Simulation summary

Q: What does r2SCAN+SOC give for Al₃Rh₂Nb(110) (space group P4/mmm) (4.2 Å thick film)?
A: The surface energy γ is 1.94 J m-2.

Q: What does PET-OMAD-S (machine-learned potential) give for BiRh₂La₂(100) (space group P4/mbm) (11.5 Å thick film)?
A: The surface energy γ is 0.97 J m-2.

Task: estimate the HSE12s result for RuMo₂Ti₂(110) (space group I4/mmm) (8.7 Å thick film) (remark: doubtful: it includes the strain energy of another functional's geometry).
Answer: surface energy γ 2.89 J m-2

Q: What does r2SCAN give for Zn₅CuHf₆(001) (space group Immm) (20.7 Å thick film)?
A: The surface energy γ is 1.91 J m-2.

Task: estimate the BEEF-vdW result for SnPd₇P₂(110) (space group Fmmm) (5.9 Å thick film) (remark: doubtful: it includes the strain energy of another functional's geometry).
Answer: surface energy γ 1.07 J m-2

Q: What does PET-OMAD-S+D3(BJ) (machine-learned potential) give for the (110) surface of AgAs2 (space group P21/c) (11.9 Å film)?
A: The surface energy γ is 0.97 J m-2.

Q: What does MEAM (force field) give for NiCo₃Mn₄(100) (space group I4/mmm) (6.0 Å thick film)?
A: The surface energy γ is 1.67 J m-2.

Task: estimate the r2SCAN result for PdSc₂Mg₂(110) (space group I4/mmm) (9.2 Å thick film).
Answer: surface energy γ 1.07 J m-2

Task: estimate the HISS result for Al₃Rh(112̄0) (space group P6₃/mmc) (6.4 Å thick film) (remark: doubtful: it includes the strain energy of another functional's geometry).
Answer: surface energy γ 1.49 J m-2

Task: estimate the SevenNet-l3i5 (machine-learned potential) result for AgTaS₂(101̄0) (space group P6₃/mmc) (14.2 Å thick film).
Answer: surface energy γ 0.87 J m-2

Task: estimate the r2SCAN+SOC result for Zn₂Hg₂CdTe₅(010) (space group R3m) (6.7 Å thick film) (remark: doubtful: it includes the strain energy of another functional's geometry).
Answer: surface energy γ 0.23 J m-2

Q: What does WC give for Ni₂PdCo(112̄0) (space group R3m) (7.7 Å thick film) (remark: doubtful: it includes the strain energy of another functional's geometry)?
A: The surface energy γ is 2.47 J m-2.

Task: estimate the HSE03 result for HfY₂P₃(100) (space group I4/mmm) (11.6 Å thick film) (remark: doubtful: it includes the strain energy of another functional's geometry).
Answer: surface energy γ 1.50 J m-2

Task: estimate the HSE06 result for the (100) surface of BaPt2Ga2 (space group P4/nmm) (6.7 Å film) (remark: doubtful: it includes the strain energy of another functional's geometry).
Answer: surface energy γ 0.73 J m-2

Q: What does LDA give for the (001) surface of Ca2CdO3 (space group Immm) (10.0 Å film) (remark: doubtful: it includes the strain energy of another functional's geometry)?
A: The surface energy γ is 1.80 J m-2.

Task: estimate the MACE-MPA-0 (machine-learned potential) result for ZnZr₄Hf(110) (space group P4/mmm) (8.9 Å thick film).
Answer: surface energy γ 1.47 J m-2

Q: What does HSE06 give for the (100) surface of MnFe2Pt (space group I4/mmm) (3.6 Å film) (remark: not the ground state; doubtful: it includes the strain energy of another functional's geometry)?
A: The surface energy γ is 1.51 J m-2.

Q: What does MS1 give for Bi₂AgSe₃Cl(010) (space group P2₁/m) (8.2 Å thick film) (remark: doubtful: it includes the strain energy of another functional's geometry)?
A: The surface energy γ is 0.24 J m-2.

Q: What does r2SCAN+SOC give for Ti₂HfN(100) (space group Cmmm) (4.6 Å thick film)?
A: The surface energy γ is 2.06 J m-2.

Task: estimate the HISS+SOC result for the (010) facet of TiTe (titanium monotelluride) (space group Pnma) (11.0 Å thick film) (remark: doubtful: it includes the strain energy of another functional's geometry).
Answer: surface energy γ 0.80 J m-2

Q: What does r2SCAN give for Au₆GeBi₂(0001) (space group P3̄m1) (11.6 Å thick film) (remark: doubtful: it includes the strain energy of another functional's geometry)?
A: The surface energy γ is 0.64 J m-2.

Q: What does HISS give for NbK₃Se₂Te₂(110) (space group Fmm2) (12.1 Å thick film) (remark: doubtful: it includes the strain energy of another functional's geometry)?
A: The surface energy γ is 0.18 J m-2.

Task: estimate the TM result for HgSnS₂(112̄0) (space group P3̄m1) (9.1 Å thick film) (remark: doubtful: it includes the strain energy of another functional's geometry).
Answer: surface energy γ 0.47 J m-2

Q: What does r2SCAN give for TlRbS(110) (space group C2/m) (12.6 Å thick film) (remark: doubtful: it includes the strain energy of another functional's geometry)?
A: The surface energy γ is 0.19 J m-2.